First-principles data

Rb3CsOBr2 (Immm, orthorhombic)
functional: vdW-DF3-opt1
remark: doubtful: it includes the strain energy of another functional's geometry
energy of mixing from Rb4OBr2 and Cs4OBr2 in the I4/mmm structure: 21.54 meV/atom